Calculated properties

With DFT-PBEsol, we obtain for Sr/Hf co-substituted wurtzite GaN with cation-site fractions of 25% Sr and 25% Hf (fully relaxed, single Ga24Sr12Hf12N48 SQS) (remark: not checked against measurements) a basal-plane static dielectric constant at fixed strain of 13.07 and an ε33^S (static) of 16.08.
With PBEsol + dilute-defect thermodynamics, we obtain for a missing aluminum atom in vanadium trialuminide (space group I4/mmm) (TiAl3 prototype (D022), site multiplicity 2, site point group 4/mmm) (remark: the same calculation in r2SCAN missed its lab check on diffusion in compounds) an Arrhenius formation energy at 300 °C at exact stoichiometry of 1.83 eV, an Arrhenius formation energy at 300 °C in Al-rich material (0.2 at.% excess Al) of 2.25 eV and an Arrhenius formation energy at 300 °C in V-rich material (0.2 at.% excess V) of 1.51 eV.
Calculations on a free-standing (112) film of 8 cation layers cut from tetragonal (P42/nmc) ZrO2 (indexed on a 3.6 × 3.6 × 5.2 Å cell, with 1 × (O replaced by 2 F) on each face per 37 Å² cell) with HSE06 on r²SCAN+rVV10 geometries (remark: not checked against measurements; it may have no barrier to the lower form; only metastable; the k-mesh can miss a band edge) yield an electron affinity (EA) based on the bulk conduction band edge, averaged over the top and bottom surfaces of 3.90 eV.
Calculations on an H atom (of a hydroxyl; nearest O at 0.982 and 1.84 Å; its O has In at 2.16 Å (which has 5 O), In at 2.18 Å (5 O)) at an O vacancy holding two H (charge +2; as one H on metal and a hydroxyl; the missing O was bonded to 3 In and 1 Ga; nearest metals In at 2.2 Å, In at 2.2 Å, In at 2.3 Å, Ga at 2.4 Å and In at 3.1 Å) in a-In–Ga–Zn–O with cation ratio In:Ga:Zn = 4:1:1 with HSE06 on r²SCAN geometries (remark: such values missed their lab check, which had only other elements; a learned potential made the glass) yield a C_Q (e²qQ/h) of ²H of 0.239 MHz and a quadrupolar asymmetry of 0.10.
With DFT-r2SCAN, we obtain for O trapped at a vacancy of N in Ti2N (space group P42/mnm) (O next to 6 Ti) (remark: not checked against measurements) a vacancy trapping energy of interstitial oxygen neglecting zero-point energy (positive when trapping is favorable) of 1.69 eV and an E_bind(O_i–vacancy) incl. ZPE (attraction positive) of 1.68 eV.
With r²SCAN+rVV10, we obtain for initially bare β-Si3N4(10-10), after replacing 2 N by 3 O at 0.8 places per nm² (1.32 nm² cell) (remark: a rebuilt layer, which a real surface needn't reach) a change in vacuum level on surface modification, aligned to the potential in the slab interior of -0.45 eV.
With DFT-HSE06, we obtain for phosphorus incorporated on the oxygen sublattice in alpha-quartz silicon dioxide (most stable geometry for each charge state) (remark: not checked against measurements) an algebraically smallest eigenvalue of Pij, the elastic dipole tensor, in the -1 charge state with EF at the valence-band edge (positive if the crystal expands) of 0.4 eV, a middle eigenvalue of the elastic dipole tensor, charge state -1, EF at the valence band maximum (positive for lattice expansion) of 5.1 eV and a largest principal value of the elastic dipole tensor in charge state -1 with the Fermi level at the VBM (positive for lattice expansion) of 11.6 eV.
With HSE06 on r²SCAN geometries, we obtain for an O atom (bonded to 2 In and 2 Zn; 3.62 Å from the defect) at interstitial H (charge +1; as a hydroxyl; nearest metals Zn at 2.3 Å, In at 2.6 Å, In at 2.7 Å, In at 2.8 Å and In at 2.9 Å) in a-In–Ga–Zn–O with cation ratio In:Ga:Zn = 5:1:3 (remark: such values missed their lab check; a learned potential made the glass) a ¹⁷O quadrupole coupling constant (C_Q) of 2.47 MHz.